Relaxed structures from a DFT study of Ni on Mo's site beside an adatom of H in free-standing monolayer 2H-MoS2

They can include metastable forms and reference structures, such as a clean host or a free molecule. Learned potentials proposed many of the starting structures, and made any amorphous part.

A slab (HMo35NiS72, charge -2, net moment 1 μB), relaxed in r2SCAN+rVV10:
109
Lattice="19.0338 0 0 -9.5169 16.4837 0 0 0 19" pbc="T T F"
S 15.831 1.848 7.719
S 0.002 1.9 7.73
S -1.594 4.639 7.722
S 4.702 15.543 7.722
S 7.872 15.53 7.73
S 6.335 1.811 7.825
S 9.498 1.826 7.783
S 12.663 1.829 7.751
S 1.6 4.6 7.756
S 4.754 4.562 7.807
S 7.92 4.574 7.795
S 11.09 4.585 7.774
S 14.263 4.601 7.751
S 0.003 7.346 7.767
S 3.175 7.331 7.78
S 6.344 7.325 7.792
S 9.515 7.336 7.794
S 12.683 7.343 7.783
S -3.176 7.353 7.766
S -4.756 10.091 7.803
S -1.59 10.086 7.784
S 1.582 10.075 7.774
S 4.755 10.067 7.78
S 7.942 10.083 7.807
S 11.115 10.09 7.825
S -3.187 12.828 7.832
S -0.013 12.816 7.784
S 3.156 12.807 7.767
S 6.333 12.796 7.756
S -1.601 15.555 7.803
S 1.56 15.556 7.766
S 3.191 1.766 7.86
S 9.582 12.835 7.86
S -6.35 12.851 7.876
S -4.788 15.555 7.876
S -8.12 15.677 8.245
Ni 18.503 0.306 9.14
Mo 11.096 2.746 9.321
Mo -1.622 2.824 9.257
Mo 1.643 2.809 9.329
Mo 14.26 2.755 9.289
Mo -3.172 5.516 9.306
Mo -0.003 5.51 9.311
Mo 3.16 5.512 9.341
Mo 6.34 5.497 9.349
Mo 9.513 5.496 9.34
Mo 12.686 5.5 9.321
Mo -4.753 8.244 9.34
Mo -1.584 8.25 9.328
Mo 1.587 8.249 9.33
Mo 4.752 8.245 9.341
Mo 7.926 8.243 9.349
Mo 0.003 10.986 9.338
Mo 3.165 10.983 9.33
Mo 6.323 10.99 9.342
Mo 1.579 13.729 9.328
Mo 4.743 13.73 9.311
Mo 7.907 13.654 9.33
Mo 0 16.476 9.34
Mo 3.153 16.471 9.307
Mo 6.259 16.475 9.258
Mo 4.764 2.744 9.384
Mo 7.931 2.744 9.354
Mo 11.105 8.241 9.354
Mo -6.315 10.979 9.39
Mo -3.16 10.981 9.363
Mo 9.522 10.984 9.384
Mo -4.74 13.725 9.428
Mo -1.574 13.728 9.363
Mo -3.15 16.461 9.39
Mo -7.893 13.668 9.506
Mo -6.266 16.481 9.506
S -0.01 1.764 10.716
S 7.985 15.61 10.715
S 15.853 1.835 10.815
S 6.364 1.833 10.928
S 9.529 1.829 10.892
S 12.694 1.829 10.857
S -1.592 4.587 10.861
S 1.566 4.605 10.897
S 4.751 4.6 10.908
S 7.932 4.582 10.9
S 11.108 4.575 10.88
S 14.279 4.574 10.857
S -3.164 7.321 10.882
S -0.002 7.327 10.877
S 3.164 7.337 10.896
S 6.337 7.329 10.9
S 9.514 7.322 10.9
S 12.696 7.314 10.892
S -4.73 10.044 10.922
S -1.568 10.061 10.901
S 1.588 10.072 10.891
S 4.744 10.074 10.896
S 7.907 10.067 10.908
S 11.11 10.053 10.928
S -3.13 12.795 10.941
S 0.019 12.81 10.901
S 3.17 12.82 10.877
S 6.312 12.824 10.897
S -1.547 15.556 10.922
S 1.594 15.562 10.882
S 4.748 15.568 10.861
S 3.167 1.881 10.954
S -6.281 12.742 11.007
S 9.47 12.797 10.955
S -4.659 15.55 11.008
H -8.826 16.084 11.065
S -7.666 15.414 11.281

A slab (HMo35NiS72, charge -2, net moment 3 μB), relaxed in r2SCAN+rVV10:
109
Lattice="19.0338 0 0 -9.5169 16.4837 0 0 0 19" pbc="T T F"
S -0.039 1.907 7.337
S -7.779 15.472 7.285
S 3.176 1.834 7.355
S 6.358 1.828 7.383
S 9.523 1.829 7.414
S 12.681 1.82 7.447
S -1.61 4.6 7.4
S 1.578 4.607 7.374
S 4.757 4.589 7.387
S 7.931 4.586 7.406
S 11.101 4.581 7.424
S 14.267 4.576 7.435
S -3.175 7.331 7.414
S -0.003 7.337 7.405
S 3.171 7.339 7.403
S 6.344 7.341 7.415
S 9.512 7.339 7.423
S 12.684 7.332 7.423
S -4.747 10.062 7.412
S -1.575 10.068 7.409
S 1.593 10.079 7.417
S 4.758 10.087 7.433
S 7.925 10.098 7.444
S 11.091 10.088 7.428
S -6.304 12.78 7.391
S -3.139 12.798 7.394
S 0.018 12.812 7.415
S 3.182 12.827 7.45
S -4.682 15.535 7.356
S -1.555 15.553 7.396
S 1.594 15.558 7.428
S 15.829 1.801 7.471
S 6.341 12.851 7.48
S 9.475 12.869 7.471
S 4.769 15.57 7.481
S 8.075 15.684 7.787
Ni 0.475 0.156 8.731
Mo 4.757 2.743 8.923
Mo 1.578 2.767 8.898
Mo 3.164 5.5 8.944
Mo -7.861 13.713 8.942
Mo -4.718 13.718 8.94
Mo -6.266 16.453 8.886
Mo -3.144 16.469 8.938
Mo 7.926 2.746 8.954
Mo 11.09 2.749 8.983
Mo 14.253 2.754 9.005
Mo 17.388 2.792 8.962
Mo -3.172 5.515 8.976
Mo -0.005 5.503 8.951
Mo 6.338 5.497 8.955
Mo 9.51 5.5 8.971
Mo 12.681 5.504 8.98
Mo -4.754 8.244 8.974
Mo -1.585 8.245 8.967
Mo 1.584 8.244 8.965
Mo 4.751 8.242 8.972
Mo 7.925 8.25 8.981
Mo 11.1 8.252 8.978
Mo -6.324 10.977 8.969
Mo -3.157 10.981 8.964
Mo 0.004 10.983 8.972
Mo 3.164 10.985 8.99
Mo 6.328 10.987 9.009
Mo 9.518 11.003 8.998
Mo -1.571 13.725 8.96
Mo 1.578 13.73 8.989
Mo 4.736 13.734 9.036
Mo -0.001 16.476 8.97
Mo 3.144 16.469 9.01
Mo 15.767 0.024 9.1
Mo 7.874 13.711 9.09
S -0.025 1.761 10.396
S 3.155 1.811 10.446
S -7.89 15.562 10.413
S 6.329 1.825 10.491
S 9.496 1.831 10.523
S -1.581 4.596 10.526
S 1.579 4.556 10.489
S 4.744 4.562 10.492
S 7.916 4.576 10.513
S 11.09 4.587 10.531
S 14.267 4.603 10.539
S -3.167 7.336 10.532
S 0.002 7.321 10.516
S 3.163 7.311 10.516
S 6.335 7.317 10.523
S 9.512 7.329 10.53
S 12.687 7.336 10.531
S -4.743 10.072 10.528
S -1.581 10.069 10.526
S 1.577 10.061 10.533
S 4.74 10.052 10.546
S 7.934 10.072 10.549
S 11.114 10.081 10.536
S -6.299 12.815 10.511
S -3.155 12.814 10.514
S -0.009 12.809 10.532
S 9.564 12.847 10.548
S -4.731 15.56 10.487
S -1.588 15.56 10.515
S 1.551 15.559 10.549
S 12.658 1.838 10.553
S 15.847 1.893 10.574
S 3.14 12.803 10.562
S 6.293 12.774 10.607
S 4.671 15.561 10.614
S 7.843 15.556 10.746
H 7.031 15.068 11.715

A slab (HMo35NiS72, charge -2, net moment 3 μB), relaxed in r2SCAN+rVV10:
109
Lattice="19.0338 0 0 -9.5169 16.4837 0 0 0 19" pbc="T T F"
S -7.778 15.473 7.697
S 3.178 1.836 7.763
S 6.361 1.83 7.788
S 9.527 1.83 7.82
S -0.04 1.906 7.757
S -1.611 4.594 7.816
S 1.579 4.606 7.784
S 4.759 4.592 7.793
S 7.935 4.589 7.812
S 11.104 4.581 7.834
S 14.27 4.572 7.85
S -3.175 7.328 7.825
S -0.003 7.334 7.814
S 3.172 7.34 7.811
S 6.347 7.345 7.823
S 9.513 7.342 7.833
S 12.684 7.332 7.834
S -4.748 10.061 7.82
S -1.576 10.066 7.816
S 1.593 10.078 7.825
S 4.759 10.09 7.844
S 11.088 10.092 7.84
S -6.305 12.78 7.8
S -3.139 12.797 7.8
S 0.018 12.81 7.821
S -4.681 15.537 7.762
S -1.554 15.553 7.8
S 1.596 15.557 7.837
S 12.687 1.819 7.861
S 15.832 1.789 7.9
S 7.926 10.105 7.859
S 3.183 12.827 7.865
S 6.341 12.858 7.906
S 9.465 12.879 7.894
S 4.772 15.566 7.903
S 8.076 15.688 8.232
Ni 0.49 0.163 9.137
Mo 4.76 2.745 9.329
Mo 1.584 2.767 9.31
Mo -4.718 13.719 9.347
Mo -6.262 16.457 9.293
Mo -3.142 16.471 9.342
Mo 7.928 2.748 9.359
Mo 11.092 2.749 9.392
Mo 14.255 2.753 9.424
Mo 17.389 2.793 9.385
Mo -3.171 5.515 9.39
Mo -0.005 5.501 9.363
Mo 3.166 5.501 9.352
Mo 6.34 5.499 9.362
Mo 9.512 5.502 9.379
Mo 12.682 5.504 9.392
Mo -4.754 8.244 9.384
Mo -1.585 8.244 9.376
Mo 1.584 8.243 9.373
Mo 4.752 8.242 9.38
Mo 7.927 8.253 9.392
Mo 11.1 8.254 9.389
Mo -6.323 10.977 9.379
Mo -3.157 10.98 9.371
Mo 0.002 10.982 9.379
Mo 3.162 10.983 9.401
Mo 6.326 10.988 9.425
Mo 9.518 11.009 9.415
Mo -7.858 13.712 9.354
Mo -1.572 13.725 9.365
Mo 1.574 13.729 9.399
Mo -0.001 16.477 9.375
Mo 3.14 16.466 9.424
Mo 15.758 0.016 9.538
Mo 4.732 13.734 9.458
Mo 7.868 13.714 9.525
S -0.019 1.783 10.83
S -7.874 15.558 10.829
S 3.164 1.814 10.855
S 6.333 1.826 10.896
S 9.495 1.831 10.929
S -1.58 4.602 10.943
S 1.585 4.558 10.898
S 4.748 4.564 10.899
S 7.918 4.576 10.919
S 11.09 4.587 10.94
S -3.167 7.338 10.943
S 0.003 7.322 10.926
S 3.163 7.312 10.924
S 6.336 7.318 10.931
S 9.513 7.33 10.94
S 12.687 7.337 10.942
S -4.741 10.073 10.936
S -1.582 10.069 10.934
S 1.574 10.059 10.942
S 11.116 10.082 10.948
S -6.294 12.814 10.921
S -3.155 12.814 10.92
S -0.013 12.808 10.94
S -4.726 15.562 10.892
S -1.588 15.56 10.92
S 12.656 1.837 10.965
S 15.847 1.891 10.997
S 14.267 4.605 10.954
S 4.737 10.049 10.957
S 7.934 10.073 10.963
S 3.131 12.799 10.976
S 6.281 12.762 11.034
S 9.565 12.855 10.97
S 1.544 15.558 10.958
S 4.647 15.556 11.042
H 8.798 16.152 11.054
S 7.653 15.455 11.303

A slab (HMo35NiS72, charge -2, net moment 1 μB), relaxed in HSE06:
109
Lattice="18.902 0 0 -9.451 16.3696 0 0 0 19" pbc="T T F"
S 15.726 1.834 7.33
S 0.006 1.894 7.326
S -1.581 4.61 7.33
S 4.669 15.434 7.33
S 7.814 15.417 7.327
S 3.178 1.775 7.44
S 6.301 1.802 7.42
S 9.439 1.814 7.389
S 12.58 1.815 7.361
S 4.726 4.54 7.404
S 7.871 4.543 7.397
S 1.59 4.578 7.358
S 11.018 4.551 7.381
S 14.169 4.568 7.361
S -3.153 7.302 7.374
S 0.002 7.298 7.374
S 3.152 7.285 7.384
S 6.301 7.275 7.394
S 9.452 7.281 7.397
S 12.599 7.288 7.389
S -4.722 10.017 7.405
S -1.579 10.016 7.39
S 1.569 10.007 7.381
S 4.718 9.997 7.384
S 7.882 10.006 7.405
S 11.041 10.011 7.42
S -3.162 12.738 7.426
S -0.013 12.729 7.39
S 3.132 12.719 7.374
S 6.282 12.703 7.358
S 9.502 12.729 7.44
S -1.584 15.45 7.405
S 1.551 15.449 7.374
S -6.304 12.75 7.456
S -4.742 15.453 7.456
S -8.037 15.554 7.766
Ni 18.402 0.289 8.729
Mo 7.881 2.726 8.948
Mo 11.023 2.726 8.922
Mo 14.165 2.735 8.889
Mo -1.607 2.806 8.856
Mo 1.636 2.788 8.913
Mo -3.148 5.479 8.908
Mo -0.002 5.475 8.908
Mo 3.142 5.478 8.934
Mo 6.3 5.46 8.943
Mo 9.45 5.457 8.937
Mo 12.601 5.46 8.922
Mo -4.719 8.188 8.938
Mo -1.574 8.195 8.928
Mo 1.576 8.194 8.929
Mo 4.72 8.188 8.936
Mo 7.872 8.183 8.943
Mo 11.03 8.181 8.948
Mo 0.001 10.912 8.937
Mo 3.142 10.908 8.929
Mo 6.278 10.91 8.935
Mo 1.567 13.635 8.928
Mo 4.709 13.634 8.908
Mo 7.856 13.558 8.913
Mo 0.001 16.363 8.938
Mo 3.132 16.356 8.908
Mo 6.217 16.358 8.857
Mo 4.738 2.731 8.967
Mo -6.274 10.903 8.977
Mo -3.14 10.908 8.957
Mo 9.455 10.9 8.967
Mo -4.711 13.633 9.003
Mo -1.566 13.635 8.957
Mo -3.128 16.352 8.977
Mo 3.231 0.011 9.059
Mo 11.055 13.566 9.06
S -0.004 1.738 10.3
S 7.944 15.505 10.3
S 12.61 1.815 10.45
S 15.752 1.818 10.404
S 14.184 4.542 10.45
S 6.321 1.822 10.508
S 9.465 1.817 10.482
S 3.151 1.873 10.521
S 11.034 4.543 10.471
S -1.576 4.555 10.453
S 1.56 4.569 10.478
S 4.721 4.569 10.49
S 7.879 4.551 10.487
S -3.142 7.273 10.474
S -0.001 7.278 10.468
S 3.143 7.286 10.484
S 6.295 7.278 10.487
S 9.449 7.271 10.488
S 12.609 7.264 10.482
S -4.702 9.981 10.507
S -1.561 9.995 10.491
S 1.575 10.003 10.482
S 4.712 10.004 10.484
S 7.854 9.996 10.491
S 11.033 9.984 10.508
S -3.119 12.714 10.519
S 0.014 12.724 10.491
S 3.148 12.731 10.468
S 6.274 12.734 10.478
S 9.404 12.703 10.522
S -1.543 15.451 10.507
S 1.582 15.454 10.474
S 4.718 15.457 10.453
S -6.254 12.673 10.569
S -4.651 15.448 10.569
S -7.812 15.424 10.675
H -7.024 14.967 11.674

A slab (HMo35NiS72, charge -2, net moment 1 μB), relaxed in HSE06:
109
Lattice="18.902 0 0 -9.451 16.3696 0 0 0 19" pbc="T T F"
S 15.721 1.836 7.737
S 0.003 1.89 7.745
S -1.583 4.609 7.737
S 4.668 15.436 7.737
S 7.816 15.422 7.746
S 6.294 1.8 7.836
S 9.433 1.815 7.795
S 12.575 1.817 7.765
S 4.722 4.534 7.819
S 7.866 4.543 7.806
S 1.591 4.571 7.772
S 11.013 4.554 7.786
S 14.165 4.571 7.765
S -3.154 7.303 7.779
S 0.003 7.295 7.781
S 3.154 7.282 7.793
S 6.3 7.275 7.804
S 9.449 7.285 7.806
S 12.596 7.293 7.795
S -4.721 10.02 7.815
S -1.578 10.016 7.797
S 1.571 10.006 7.788
S 4.721 9.997 7.793
S 7.886 10.012 7.819
S 11.039 10.019 7.836
S -3.164 12.739 7.843
S -0.012 12.728 7.797
S 3.135 12.719 7.781
S 6.288 12.707 7.773
S -1.587 15.448 7.815
S 1.549 15.449 7.779
S 3.172 1.757 7.873
S 9.515 12.743 7.873
S -6.303 12.758 7.885
S -4.749 15.448 7.884
S -8.044 15.557 8.232
Ni 18.396 0.293 9.149
Mo 11.019 2.728 9.326
Mo 14.159 2.738 9.295
Mo -1.616 2.809 9.267
Mo 1.631 2.789 9.335
Mo -3.151 5.481 9.312
Mo -0.004 5.474 9.318
Mo 3.141 5.476 9.347
Mo 9.447 5.458 9.344
Mo 12.598 5.463 9.326
Mo -4.72 8.188 9.344
Mo -1.573 8.194 9.333
Mo 1.576 8.193 9.336
Mo 4.72 8.188 9.346
Mo 0.003 10.911 9.343
Mo 3.143 10.908 9.336
Mo 6.279 10.911 9.347
Mo 1.568 13.635 9.333
Mo 4.709 13.636 9.318
Mo 7.852 13.562 9.335
Mo 0 16.363 9.344
Mo 3.129 16.358 9.312
Mo 6.21 16.365 9.268
Mo 4.734 2.728 9.387
Mo 7.878 2.726 9.358
Mo 6.298 5.46 9.354
Mo 7.871 8.185 9.354
Mo 11.029 8.184 9.358
Mo -6.27 10.901 9.393
Mo -3.137 10.905 9.367
Mo 9.455 10.905 9.387
Mo -4.705 13.629 9.43
Mo -1.562 13.633 9.367
Mo -3.125 16.349 9.393
Mo 3.236 -0.001 9.507
Mo -7.833 13.567 9.507
S -0.016 1.76 10.725
S 7.92 15.504 10.725
S 15.74 1.826 10.814
S 6.322 1.822 10.923
S 9.464 1.818 10.888
S 12.604 1.817 10.854
S 3.149 1.873 10.948
S 11.031 4.544 10.876
S 14.179 4.545 10.854
S -1.583 4.56 10.86
S 1.557 4.575 10.893
S 4.72 4.57 10.905
S 7.878 4.551 10.896
S -3.143 7.273 10.879
S -0.002 7.278 10.875
S 3.143 7.288 10.893
S 6.294 7.279 10.897
S 9.448 7.271 10.896
S 12.608 7.265 10.888
S -4.696 9.975 10.918
S -1.557 9.992 10.898
S 1.576 10.003 10.888
S 4.711 10.004 10.894
S 7.853 9.996 10.905
S 11.034 9.983 10.923
S -3.108 12.707 10.935
S 0.019 12.722 10.898
S 3.147 12.732 10.875
S 6.268 12.733 10.893
S 9.403 12.705 10.949
S -1.535 15.449 10.918
S 1.581 15.455 10.879
S 4.711 15.461 10.86
S -6.234 12.652 11.003
S -4.622 15.442 11.003
H -8.767 15.976 11.074
S -7.606 15.304 11.263

A slab (HMo35NiS72, charge -2, net moment 3 μB), relaxed in HSE06:
109
Lattice="18.902 0 0 -9.451 16.3696 0 0 0 19" pbc="T T F"
S -0.043 1.919 7.339
S -7.707 15.349 7.296
S 3.158 1.826 7.374
S 6.317 1.816 7.401
S 9.458 1.818 7.431
S -1.6 4.576 7.418
S 1.57 4.582 7.39
S 4.727 4.561 7.404
S 7.878 4.555 7.424
S 11.024 4.55 7.441
S -3.152 7.283 7.432
S -0.002 7.29 7.422
S 3.15 7.292 7.42
S 6.302 7.291 7.432
S 9.447 7.289 7.441
S 12.597 7.282 7.441
S -4.711 9.991 7.43
S -1.563 10 7.427
S 1.582 10.01 7.434
S 4.725 10.016 7.45
S 11.015 10.016 7.444
S -6.25 12.685 7.408
S -3.114 12.71 7.412
S 0.018 12.724 7.432
S -4.645 15.429 7.375
S -1.543 15.447 7.414
S 1.581 15.452 7.445
S 12.592 1.81 7.463
S 15.717 1.795 7.487
S 14.167 4.548 7.452
S 7.871 10.027 7.461
S 3.157 12.738 7.465
S 6.29 12.754 7.492
S 9.414 12.779 7.489
S 4.727 15.463 7.494
S 7.982 15.553 7.767
Ni 0.44 0.153 8.725
Mo 4.727 2.727 8.932
Mo 1.578 2.757 8.906
Mo -7.795 13.613 8.948
Mo -6.215 16.347 8.896
Mo -3.119 16.357 8.948
Mo 7.872 2.729 8.963
Mo 11.013 2.732 8.991
Mo 14.152 2.74 9.013
Mo 17.267 2.778 8.967
Mo -3.152 5.481 8.985
Mo -0.004 5.47 8.959
Mo 3.144 5.467 8.953
Mo 6.296 5.461 8.965
Mo 9.445 5.463 8.98
Mo 12.592 5.468 8.99
Mo -4.72 8.187 8.984
Mo -1.573 8.19 8.977
Mo 1.574 8.19 8.974
Mo 4.719 8.185 8.981
Mo 7.871 8.193 8.99
Mo 11.024 8.194 8.988
Mo -6.278 10.898 8.979
Mo -3.133 10.905 8.974
Mo 0.004 10.909 8.982
Mo 3.142 10.909 8.999
Mo 6.284 10.909 9.018
Mo 9.453 10.925 9.006
Mo -4.681 13.622 8.95
Mo -1.559 13.631 8.97
Mo 1.566 13.636 8.998
Mo 4.702 13.638 9.042
Mo 0 16.364 8.979
Mo 3.118 16.357 9.018
Mo 15.649 0.027 9.103
Mo 7.81 13.607 9.093
S -0.021 1.769 10.406
S 3.136 1.804 10.447
S -7.821 15.44 10.417
S 6.287 1.814 10.492
S 9.43 1.82 10.524
S 1.571 4.529 10.488
S 4.713 4.534 10.493
S 7.862 4.545 10.514
S -1.57 4.568 10.524
S 11.013 4.556 10.533
S 14.168 4.574 10.54
S -3.144 7.287 10.534
S 0.003 7.273 10.518
S 3.142 7.263 10.518
S 6.293 7.268 10.524
S 9.447 7.279 10.531
S 12.599 7.286 10.533
S -4.708 10.002 10.53
S -1.569 10 10.529
S 1.567 9.992 10.535
S 4.706 9.982 10.547
S 7.88 10.002 10.549
S 11.038 10.01 10.537
S -6.249 12.721 10.512
S -3.131 12.726 10.517
S -0.008 12.722 10.534
S 9.502 12.759 10.543
S -4.694 15.454 10.488
S -1.575 15.453 10.517
S 1.539 15.452 10.55
S 12.57 1.827 10.552
S 15.739 1.886 10.568
S 3.117 12.715 10.561
S 6.244 12.683 10.608
S 4.635 15.454 10.611
S 7.782 15.449 10.724
H 6.985 14.971 11.704

A slab (HMo35NiS72, charge -2, net moment 3 μB), relaxed in HSE06:
109
Lattice="18.902 0 0 -9.451 16.3696 0 0 0 19" pbc="T T F"
S -7.705 15.346 7.707
S 3.161 1.828 7.782
S 6.321 1.818 7.809
S 9.462 1.819 7.842
S -0.045 1.922 7.755
S -1.601 4.572 7.838
S 1.571 4.582 7.803
S 4.73 4.564 7.813
S 7.882 4.558 7.834
S -3.152 7.281 7.848
S -0.002 7.288 7.836
S 3.151 7.293 7.832
S 6.305 7.295 7.844
S -4.712 9.99 7.844
S -1.563 9.999 7.84
S 1.583 10.01 7.848
S -6.251 12.683 7.822
S -3.114 12.708 7.823
S 0.019 12.722 7.844
S -4.643 15.43 7.783
S -1.541 15.446 7.823
S 12.597 1.809 7.882
S 15.72 1.781 7.919
S 14.17 4.545 7.871
S 11.028 4.551 7.856
S 9.449 7.291 7.855
S 12.598 7.282 7.857
S 4.726 10.019 7.865
S 7.872 10.033 7.88
S 11.014 10.02 7.862
S 3.161 12.739 7.886
S 6.293 12.762 7.923
S 9.404 12.787 7.916
S 1.583 15.45 7.859
S 4.732 15.459 7.921
S 7.983 15.556 8.217
Ni 0.453 0.162 9.126
Mo 4.731 2.729 9.34
Mo 1.584 2.756 9.318
Mo -6.212 16.351 9.304
Mo 7.875 2.731 9.372
Mo 11.015 2.732 9.406
Mo 14.154 2.739 9.436
Mo 17.269 2.779 9.391
Mo -3.151 5.481 9.404
Mo -0.002 5.468 9.375
Mo 3.147 5.467 9.363
Mo 6.299 5.463 9.375
Mo 9.447 5.464 9.393
Mo 12.594 5.468 9.406
Mo -4.72 8.187 9.4
Mo -1.573 8.19 9.392
Mo 1.575 8.189 9.387
Mo 4.72 8.186 9.394
Mo 7.873 8.195 9.405
Mo 11.025 8.196 9.404
Mo -6.277 10.898 9.394
Mo -3.133 10.905 9.387
Mo 0.004 10.908 9.395
Mo 3.141 10.908 9.415
Mo 6.283 10.909 9.437
Mo 9.454 10.929 9.427
Mo -7.793 13.611 9.364
Mo -4.681 13.623 9.361
Mo -1.559 13.631 9.381
Mo 1.564 13.635 9.413
Mo -3.117 16.357 9.356
Mo -0.001 16.364 9.39
Mo 3.116 16.354 9.436
Mo 15.642 0.02 9.546
Mo 4.699 13.638 9.469
Mo 7.808 13.61 9.534
S -0.013 1.786 10.837
S -7.809 15.439 10.832
S 3.145 1.806 10.856
S 6.291 1.815 10.9
S 9.43 1.82 10.935
S 1.578 4.53 10.9
S 4.717 4.535 10.902
S 7.864 4.545 10.925
S -1.568 4.573 10.944
S 11.014 4.556 10.947
S 0.005 7.273 10.932
S 3.143 7.263 10.929
S 6.294 7.268 10.937
S 9.448 7.279 10.946
S 12.6 7.287 10.949
S -4.706 10.002 10.944
S -1.569 10 10.942
S 1.565 9.99 10.949
S -6.245 12.721 10.926
S -3.131 12.727 10.928
S -0.011 12.721 10.947
S -4.692 15.457 10.896
S -1.576 15.454 10.926
S 12.568 1.826 10.97
S 15.739 1.885 10.996
S 14.169 4.576 10.959
S -3.143 7.289 10.95
S 4.705 9.979 10.963
S 7.88 10.002 10.967
S 11.04 10.011 10.954
S 3.11 12.711 10.981
S 6.234 12.671 11.038
S 9.505 12.763 10.969
S 4.612 15.449 11.045
S 1.533 15.451 10.964
H 8.743 16.038 11.087
S 7.592 15.345 11.293

A slab (HMo35NiS72, charge -2, net moment 1 μB), relaxed in HSE06:
109
Lattice="18.902 0 0 -9.451 16.3696 0 0 0 19" pbc="T T F"
S -0.041 1.983 7.312
S -7.752 15.34 7.307
S 3.127 1.806 7.363
S 6.302 1.81 7.387
S 9.453 1.813 7.419
S 12.595 1.807 7.45
S 7.872 4.546 7.41
S 11.022 4.542 7.428
S 14.167 4.547 7.435
S -1.608 4.605 7.394
S 1.57 4.623 7.365
S 4.718 4.553 7.388
S -3.155 7.295 7.415
S -0.004 7.31 7.403
S 3.152 7.304 7.405
S 6.297 7.281 7.419
S 9.444 7.275 7.428
S 12.598 7.274 7.427
S -4.711 9.99 7.415
S -1.563 10.011 7.413
S 1.585 10.022 7.42
S 4.727 10.02 7.435
S 7.862 10.006 7.449
S 11.021 9.997 7.435
S -6.265 12.674 7.392
S -3.122 12.712 7.403
S 0.021 12.732 7.42
S -4.662 15.419 7.364
S -1.55 15.448 7.404
S 1.59 15.454 7.435
S 15.721 1.791 7.468
S 3.173 12.745 7.456
S 9.411 12.721 7.467
S 6.321 12.758 7.487
S 4.758 15.466 7.488
S 8.08 15.579 7.78
Ni 0.437 0.253 8.693
Mo 4.707 2.718 8.913
Mo 7.862 2.721 8.95
Mo 1.54 2.804 8.882
Mo 17.259 2.809 8.945
Mo -0.005 5.493 8.94
Mo 3.145 5.477 8.936
Mo 11.064 13.543 8.941
Mo -4.696 13.619 8.939
Mo -6.252 16.302 8.882
Mo -3.135 16.355 8.935
Mo 11.012 2.726 8.978
Mo 14.157 2.738 8.996
Mo 6.287 5.449 8.95
Mo -3.155 5.493 8.968
Mo 9.441 5.451 8.967
Mo 12.593 5.46 8.975
Mo -4.721 8.188 8.97
Mo -1.575 8.201 8.962
Mo 1.574 8.201 8.959
Mo 4.72 8.188 8.967
Mo 7.866 8.175 8.978
Mo 11.024 8.177 8.975
Mo -6.271 10.891 8.968
Mo -3.136 10.906 8.962
Mo 0.006 10.917 8.969
Mo 3.148 10.914 8.986
Mo 6.283 10.906 9.005
Mo 9.449 10.893 8.996
Mo -1.562 13.633 8.958
Mo 1.574 13.64 8.986
Mo 4.726 13.642 9.03
Mo 0 16.363 8.967
Mo 3.135 16.358 9.005
Mo 15.692 0.03 9.09
Mo 7.87 13.576 9.09
S -0.019 1.833 10.389
S 3.098 1.789 10.414
S -7.876 15.441 10.381
S 6.268 1.811 10.477
S 9.426 1.816 10.511
S 12.576 1.825 10.538
S 4.702 4.523 10.477
S 7.855 4.536 10.501
S 11.013 4.548 10.519
S -1.575 4.593 10.509
S 1.567 4.563 10.475
S 14.171 4.572 10.524
S -3.145 7.295 10.52
S 0.002 7.289 10.503
S 3.142 7.273 10.503
S 6.286 7.256 10.511
S 9.445 7.265 10.519
S 12.602 7.276 10.52
S -4.706 9.999 10.52
S -1.568 10.008 10.515
S 1.57 10.002 10.521
S 4.708 9.985 10.535
S 7.869 9.98 10.537
S 11.045 9.988 10.524
S -6.261 12.71 10.508
S -3.138 12.727 10.503
S -0.005 12.729 10.521
S 3.133 12.722 10.546
S -4.715 15.446 10.474
S -1.582 15.455 10.502
S 1.55 15.455 10.535
S 15.745 1.886 10.553
S 6.27 12.683 10.595
S 9.506 12.696 10.551
S 4.668 15.459 10.595
S 7.838 15.44 10.712
H 7.033 14.974 11.693
